Computed values

crystal  symmetry  case  method  theoretical VBM–CBM gap [eV]
tetragonal calcium tungstate  -  biaxially strained by -3% in the (001) plane, cell otherwise fixed  DFT-PBE  4.13
Mg5HgS6  P3m1  -  DFT (r2SCAN)  1.80